Calculated properties

## Sc5Nb in Cmmm, no. 65
r²SCAN results
avg. Bader charge (Sc): 0.68 e
avg. Bader charge (Nb): -3.41 e

## Ba6Te3SI2 in C2/m, no. 12
r2SCAN+rVV10 results
avg. Bader charge (Ba): 1.32 e
avg. Bader charge (Te): -1.49 e
avg. Bader charge (S): -1.57 e
avg. Bader charge (I): -0.92 e